Simulation summary

corundum (Al2O3), La–vacancy complex (LaAl–VO), M_tot = 1 μ_B at q = +1, M_tot = 0 μ_B at q = 0 by HISS + one-dimensional multiphonon theory with HSE06 coupling (remark: other routes probably dominate; such values missed their lab check badly, and real capture can be far faster) => direct multiphonon capture cross-section at 300 K (electron capture at charge +1) 5.4e-22 cm²
H elimination from Mo((CH3)3CN)2(N(CH3)2)2* to Mo((CH3)3CN)2(CH3NCH2)(N(CH3)2)* + H* on the Mo(321) slab precovered by 5.4 CH3 species per nm², slab cell with a surface area of 1.67 nm² by optB88-vdW//rev-vdW-DF2 (remark: the same calculation in rev-vdW-DF2 missed its lab check on clean surfaces' barriers; the layer rearranges into a higher form than its reference, and a lower one may exist; an adsorbed state may be short-lived; the barrier may be far too high, as the path may not begin at the reactant's lowest pose; the search may have missed a lower arrangement of the layer) => activation barrier from the adsorbed reactant 1.34 eV
MgAl2O4 spinel (space group Fd-3m), interstitial W, with the pure elements as reservoirs by HSE06 hybrid DFT (remark: a lower state may be missing; the guest may have taken a host atom's site; a hybrid suits this metal reservoir poorly; not checked against measurements) => formation energy with Fermi level at valence band top (charge +5) -7.49 eV
tetragonal (P42/nmc) HfO2 with N on 3.12% of the anion sites and H on 3.12% of the anion sites, stress-free, Hf32O60N2H2 cell by DFT (PBEsol) (remark: the same calculation in r2SCAN+rVV10 missed its lab check) => energy relative to the polar Pca21 phase 67.1 meV per formula unit
a single Ti adatom at a close-packed step of Ir(100) by transition-state theory on r2SCAN+rVV10 (remark: this method missed its lab check on barriers) => rate per path of hopping along the step's foot (25 °C) 0.23 s⁻¹, rate per path of hopping along the step's foot (100 °C) 110 s⁻¹, rate per path of hopping along the step's foot (250 °C) 130000 s⁻¹, rate per path of hopping along the step's foot (400 °C) 6.6e+06 s⁻¹
regular Si-Si bond with added OH near the interface of SiO2 on Si0.75Ge0.25(001) strained to Si, within Si0.75Ge0.25, 1.6 Å from interface no. 1 by HISS (remark: one site in one model; a metastable level in HSE06; a lower structure may be missing; its depth differs with its charge; the same calculation in HSE06 missed its lab check) => transition level above valence band of Si0.75Ge0.25 (0/-1) 0.81 eV
gas-phase dissociative attachment (e + ZrF4(AsH3) → F + ZrF3(AsH3)⁻, anion made up of weakly associated fragments) by B2GP-PLYP-D3(BJ)//ωB97X-D3(BJ) (remark: not checked against measurements) => thermochemical threshold energy at 0 K 5.96 eV
PtAl2 (space group Fm-3m), free-standing 0.47 nm diameter [100] nanowire, 6 atoms per repeat, as Al4Pt2 by RPBE on rescaled r2SCAN geometries (remark: not checked against measurements) => excess energy over the bulk crystal (0 K) 1.253 eV/atom, excess energy per nominal surface area (0 K) 1.35 J/m²
breaking of the Si-N bond by HF2⁻(aq) in SiN_x modeled as the cluster Si(NH2)2F-NHSiH3, microsolvated by 6 extra waters, 1 mol/L etchant, associative route by LC-ωPBE-D3(BJ)/SMD//B3LYP-D4 (remark: this method missed its lab check; probably overstates the barrier, as another protonated group would leave first; another path, with a much lower barrier, may be taken instead; ωB97M-V's Si-N barriers are far below those from measured etch rates) => Gibbs energy barrier at 25 °C (largest rise from the reactants or any minimum reached first, even off the path) 59.3 kJ/mol, log10 of the Eyring rate per bond in s⁻¹ (25 °C, 1 mol/L of etchant) 2.4
amorphous indium-gallium oxide (1:1 In:Ga), Ga atom (neighbours O at 1.82, 1.83 and 1.84 Å; H at 1.64 Å; nearest metal In at 2.97 Å; 1.64 Å from the defect) at an O vacancy holding one H (charge -1; as H on metal; the missing O was bonded to 1 In and 3 Ga; nearest metals In at 1.5 Å, Ga at 1.7 Å, Ga at 2.1 Å, Ga at 2.7 Å and Ga at 3.0 Å) by HSE06 on r2SCAN geometries (remark: such values missed their lab check; a learned potential made the glass; metals trap two of the electrons, and in HSE06 such forms are almost never as stable as charge +1; includes a lasting rearrangement of the glass) => quadrupole coupling C_Q of ⁷¹Ga 30.9 MHz, field-gradient asymmetry η 0.39
Ga2O3 in the amorphous state, Ga atom (neighbours O at 1.81, 1.85, 1.86 and 1.86 Å; nearest metal Ga at 2.76 Å; 4.61 Å from the defect) at an O vacancy holding one H (charge 0; as H on metal; the missing O was bonded to 3 Ga; nearest metals Ga at 1.7 Å, Ga at 2.5 Å, Ga at 2.7 Å, Ga at 3.2 Å and Ga at 3.7 Å) by HSE06 on r2SCAN geometries (remark: a learned potential made the glass; this form is never the stable one in HSE06) => net s spin on the atom (in its PAW sphere) 0.002 electrons, net p spin on the atom (in its PAW sphere) 0.002 electrons, net d spin on the atom (in its PAW sphere) 0.001 electrons
gas-phase dissociative electron attachment e⁻ + Zr(GeH3)(NMe2)3 → Zr(NMe2)3⁻ + GeH3 by r2SCAN-D4//ωB97X-D3(BJ) (remark: not checked against measurements) => thermochemical threshold energy at 0 K 2.73 eV